wurtzite GaN with Zn on 8.33% of the cation sites and Zr on 8.33% of the cation sites, (0001) film at +2% biaxial strain, one quasi-random Ga40Zn4Zr4N48 cell, uniform polarization reversal through the layered hexagonal structure | PBEsol (remark: not checked against measurements) | ferroelectric switching energy barrier: 337.9 meV per formula unit | energy of the switched state relative to the initial state, with the dopant sites unchanged: -2.1 meV per formula unit | half the switched polarization along c: 118.1 μC/cm2
surface reaction acac* → CH3C(O)CHC(CH2)O* + H* on NiAl(100), Al termination, acac: acetylacetonate | optB88-vdW//rev-vdW-DF2 (remark: the same calculation in rev-vdW-DF2 missed its lab check) | Ea from the adsorbed reactant: 0.78 eV
α-quartz SiO2(10-10) with 7.6 vicinal SiOH/nm², band of the antisymmetric Si-C stretch of CH3 bonded to Si (mixed with the rock of CH3 bonded to Si; one mode per cell) at the reacting site after the step O-H* + SiMe3(NMe2) → O-SiMe3* + HNMe2, A_cell = 1.3 nm² | HSE06-D3(BJ) (remark: the product may have lower forms) | ⟨d⟩ of the stretching bonds: 1.854 Å
monoclinic (P21/c) ZrO2 with Mg on 6.25% of the cation sites and compensating vacancies on 3.12% of the O sites, clamped to the polar phase's (001) plane at +2% biaxial strain, in its own lowest orientation, one quasi-random Zr30Mg2O62 cell | HSE06 on r²SCAN+rVV10 geometries (remark: not checked against measurements) | ΔE_HOMO relative to the polar Pca2_1 film, aligned at the anions: -0.04 eV | conduction band minimum relative to that of the polar Pca21 film (aligned at the anions): -0.12 eV
bare wurtzite ZnO(10-10), ordered monolayer of the phosphonic acid C12H24F3O3P (R-PO(OH)2 → RPO3H* + H*, R = 12,12,12-trifluorododecyl, H* on a surface anion) | optB88-vdW on rev-vdW-DF2 geometries (remark: not checked against measurements; a small difference, which magnifies errors; at one density or more, protons moved, so the layer isn't quite the equation's product) | energy change per molecule added on taking the packing density from 2.39 to 2.98 per nm² (negative if energy is released): -4.9 eV | energy change per molecule added on taking the packing density from 2.98 to 3.98 per nm² (negative if energy is released): -3.6 eV
structurally distorted (100)-oriented cubic TaN with a bare surface, C atom (bonded to N and 3 C; one of 2 alike) of intact adsorbed W(NtBu)2(NMe2)2, adsorbed at a surface density of 0.65 × 10¹⁴ per cm² | PBEsol ΔSCF on r²SCAN+rVV10 geometries (remark: not checked against measurements; the thin slab distorts; the surface is metastable, as it has a lower form; the slab is probably too thin, so it may be 0.4 eV off; at best metastable, as a reacted form is lower; a bond of the surface opens; the hole is probably overscreened in this small cell; a charge-transfer final state, so the main line may lie higher) | core-level C 1s binding-energy shift (relative to C bonded to N and 3 C in gaseous W(NtBu)2(NMe2)2, after adding the adsorbate-free surface's work function): -0.80 eV
amorphous Ga-Zn oxide (Ga:Zn = 1:2), Ga atom (neighbours O at 1.80, 1.86 and 1.89 Å; H at 1.61 Å; nearest metal Zn at 2.52 Å; 1.61 Å from the defect) at an O vacancy holding one H (charge +1; as H on metal; the missing O was bonded to 2 Ga and 1 Zn; nearest metals Ga at 2.1 Å, Zn at 2.3 Å, Ga at 2.4 Å, Ga at 3.0 Å and Zn at 3.2 Å) | r2SCAN (remark: not checked against measurements; a learned potential made the glass; includes a lasting rearrangement of the glass; without the cell's charged background, about 0.2 eV higher per unit of positive charge; with the core hole its sign may differ) | initial-state Ga 1s binding energy relative to the average for gallium in the defect-free film: 0.29 eV | change in the atom's initial-state Ga 1s binding energy on introducing the defect: 0.39 eV
product complex of the gas-phase ligand exchange Rh(C2H4)2(acac) + SiH2Cl2 → Rh(C2H4)2Cl + SiH2ClOC(CH3)(CHC(CH3)(O)), singlet; acac: acetylacetonate | ωB97M-V//ωB97X-D3(BJ) (remark: not checked against measurements) | H_rel (298 K, separated reactants as zero): -38.2 kJ mol⁻¹